Formula & Symmetry & Case & Functional & Result \\
\hline
Al$_{2}$In$_{2}$AsP$_{3}$ & P3m1 & - & DFT-PBEsol & ΔE$_{f}$ -0.33 eV atom⁻¹ \\
Ti$_{2}$YN$_{3}$ & I4/mmm & at 6 GPa & rMS-RPBEl & electronic density of states near the Fermi level (within about 0.2 eV) 0.386 states/eV per atom \\